DFT results

SrCa<sub>2</sub>Ga<sub>2</sub>(100) surface (space group #127), 12.3 Å thick film
functional: DFT (PBEsol)
work function φ: 2.56 eV

ZrTe3 (space group P21/m), sheet, 1 layer
functional: SCAN+rVV10
remark: doubtful
work function φ: 5.02 eV

TaWC<sub>2</sub>(11-20) surface (space group #187), 7.4 Å thick film
functional: r2SCAN+SOC
work function φ: 4.46 eV

La2Ni3Si2, (001) film, about 12 Å thick (on the ordered crystal's own axes)
functional: optB88-vdW
work function φ: 3.87 eV

LiCrSe2 (space group R-3m), (11-20) surface, 11.0 Å film
functional: DFT (PBEsol)
work function φ: 4.61 eV

LaPdAuGe<sub>2</sub>(100) surface (space group #129), 4.4 Å thick film
functional: HSE12
work function φ: 4.17 eV

TaMn<sub>2</sub>Si(110) surface (space group #225), 6.2 Å thick film
functional: HISS
remark: doubtful
work function φ: 4.61 eV

MoRh<sub>2</sub>Al(110) surface (space group #123), 9.9 Å thick film
functional: r2SCAN meta-GGA
work function φ: 4.61 eV

Cr<sub>3</sub>Mn<sub>4</sub>(101) surface (space group #139), 8.2 Å thick film
functional: rev-vdW-DF2
work function φ: 4.52 eV

V8Mo (space group I4/mmm), (101) surface, 8.5 Å film
functional: N12
work function φ: 3.54 eV

Fe<sub>2</sub>Co<sub>3</sub>Ga(10-10) surface (space group #164), 6.9 Å thick film
functional: r2SCAN meta-GGA
work function φ: 4.43 eV

VRh<sub>5</sub>, (010) surface slab, approximately 11 Å thick, with Ir on the outermost Rh sites
functional: DFT-LDA
work function φ: 5.47 eV

ZrNbMn4 (space group P-3m1), (10-10) surface, 4.2 Å film
functional: HSE06 hybrid DFT
work function φ: 3.57 eV

EuFe2P2 (space group I4/mmm), (101) surface, 3.5 Å film
functional: HSEsol
remark: doubtful
work function φ: 4.63 eV

Co<sub>2</sub>Ag<sub>2</sub>Cu(001) surface (space group #12), 11.0 Å thick film
functional: r2SCAN meta-GGA
work function φ: 4.19 eV

Rh<sub>4</sub>Ni(101) surface (space group #87), 9.4 Å thick film
functional: r2SCAN+rVV10
work function φ: 4.65 eV